| Crystal | Symmetry | Case | Theory | Result |
|---|---|---|---|---|
| B3N2P | C222 | - | r2SCAN | unit-cell edge length a 3.964 angstrom; unit cell dimension b 11.84 angstrom; cell length c 3.962 angstrom; density 3.266 g cm⁻³; mean nearest-neighbour (NN) spacing 1.676 angstrom |
| FeCu₄S₄ | I4̄2m, #121 | at a pressure of 3 GPa | PET-OMat-S (machine-learned potential) | average volume per atom 16.1 Å3/atom |